First-principles data

We ran PBEsol on Hg_Al (4-fold site) in MgAl2O4 (R3m) (site fraction 1/8) (remark: doubtful) and found that its ΔE_sub is 7.82 eV.

When ε-GaTe is calculated with HSE06@PBE, the calculated band gap is 0.95 eV. Experiment gives GaTe (layered, C2/m) a band gap of 1.8 eV (0 K).